Computed values

Task: estimate the r2SCAN meta-GGA result for Cu on Zn's site next to F on O's site in wurtzite ZnO [P63mc] (charge 0) (remark: such values missed their lab check, which had only other elements).
Answer: defect-induced change in the 2p binding energy of one zinc atom 2.6 Å from the center of the defect (initial-state model, relative to the perfect crystal) 0.40 eV, Zn 2p binding-energy shift from the defect-free crystal in the initial-state approximation (average of 2 atoms 2.8 Å from the defect center) 0.39 eV, Zn 2p binding-energy shift from the defect-free crystal in the initial-state approximation (average of 2 atoms 3.2 Å from the defect center) -0.03 eV, Zn 2p binding-energy shift from the defect-free crystal in the initial-state approximation (average of 2 atoms 3.8 Å from the defect center) -0.17 eV, defect-induced change in the 2p binding energy of one zinc atom 3.9 Å from the center of the defect (initial-state model, relative to the perfect crystal) -0.03 eV and defect-induced change in the 2p binding energy of one zinc atom 4.0 Å from the center of the defect (initial-state model, relative to the perfect crystal) -0.03 eV